{"compound": "Si (silicon)", "space_group": "Fd-3m, no. 227", "system": "periodically ordered alloy containing 1 Sn_Si per 8 Si lattice sites, neutral Si7Sn supercell, space group P-43m, uniaxial tension along [111], all other stress components relaxed", "method": "r2SCAN", "length of the most stretched Si–Si bond at 0% tensile strain [angstrom]": 2.380, "length of the most stretched Si–Si bond at 1% tensile strain [angstrom]": 2.396, "length of the most stretched Si–Si bond at 2.5% tensile strain [angstrom]": 2.421, "length of the most stretched Si–Si bond at 5% tensile strain [angstrom]": 2.465, "length of the most stretched Si–Si bond at 7.5% tensile strain [angstrom]": 2.518, "length of the most stretched Si–Si bond at 10% tensile strain [angstrom]": 2.577}
{"compound": "tetragonal MoSi2 (molybdenum disilicide)", "space_group": "I4/mmm, no. 139", "system": "C11b structure, uniaxial tension along [100], all other stress components relaxed", "method": "r2SCAN", "length of the most stretched Si–Si bond at 12.5% tensile strain [angstrom]": 2.730}
{"compound": "orthorhombic TiSi2 (titanium disilicide)", "space_group": "Fddd, no. 70", "system": "C54 structure, axes b < a < c, in compression along [010], other stresses relaxed", "method": "r2SCAN", "remark": "past the first instability in r2SCAN", "Si–Si distance for the most elongated neighbor pair under 14% compressive strain [angstrom]": 2.839, "Si–Si distance for the most elongated neighbor pair under 14.6% compressive strain [angstrom]": 2.862, "Si–Si distance for the most elongated neighbor pair under 15.3% compressive strain [angstrom]": 2.889, "Si–Si distance for the most elongated neighbor pair under 15.6% compressive strain [angstrom]": 2.908, "Si–Si distance for the most elongated neighbor pair under 16% compressive strain [angstrom]": 2.932}
{"compound": "cubic CoSi2 (cobalt disilicide)", "space_group": "Fm-3m, no. 225", "system": "fluorite-type structure, under a constant hydrostatic pressure of 8 GPa, in shear on (001) along [110], other stresses relaxed, stress and strain counted from the hydrostatic state", "method": "r2SCAN", "remark": "past the first instability in r2SCAN", "interatomic distance of the Si-Si neighbours stretched most by the load at 14% strain in shear [angstrom]": 2.828, "interatomic distance of the Si-Si neighbours stretched most by the load at 15.8% strain in shear [angstrom]": 2.862, "interatomic distance of the Si-Si neighbours stretched most by the load at 16.6% strain in shear [angstrom]": 2.878, "interatomic distance of the Si-Si neighbours stretched most by the load at 17.5% strain in shear [angstrom]": 2.889, "interatomic distance of the Si-Si neighbours stretched most by the load at 21% strain in shear [angstrom]": 2.922, "interatomic distance of the Si-Si neighbours stretched most by the load at 24.5% strain in shear [angstrom]": 2.952}
{"compound": "tetragonal WSi2 (tungsten disilicide)", "space_group": "I4/mmm, no. 139", "system": "C11b structure, [100] tension at a constant hydrostatic pressure of 4 GPa, other stress components relaxed, stress and strain relative to the hydrostatic state", "method": "r2SCAN", "remark": "past the first instability in r2SCAN", "length of the most stretched Si–Si bond at 15% tensile strain [angstrom]": 2.735, "length of the most stretched Si–Si bond at 16.2% tensile strain [angstrom]": 2.744, "length of the most stretched Si–Si bond at 17.5% tensile strain [angstrom]": 2.752}